Computed values

rhombohedral Zr₃O in #167, fluorine in an interstitial position by DFT-r2SCAN -> F–host binding energy for a single guest atom 3.54 eV, volume change on inserting one F atom 4.2 Å³, Δμ_tot of the cell upon incorporation of a single F atom 0.00 μB
monoclinic WGeAs in #12 by DFT-r2SCAN -> compression modulus 164 GPa
monoclinic Pb₅HfTi₄O₁₅ in #8 by DFT-r2SCAN -> modulus of rigidity (G) 45 GPa, tensile modulus 115 GPa
orthorhombic Sc₆CoRu₅ in #71 by DFT-r2SCAN -> net magnetic moment μ 0.00 Bohr magnetons per atom
orthorhombic GdSeI in #59 by r2SCAN+rVV10 -> net magnetic moment μ 0.00 Bohr magnetons per atom
orthorhombic Y₂CoGe₄ in #38, (110)-oriented surface, spin polarisation off by DFT-r2SCAN -> surface formation energy 1.28 J m⁻²
tetragonal Th₂MgGe₂ in #127, (100)-oriented surface by DFT-r2SCAN -> surface formation energy 1.04 J m⁻²
Th4Ru7Sb6 in Im-3m, (100) surface by DFT-r2SCAN -> work function 2.77 eV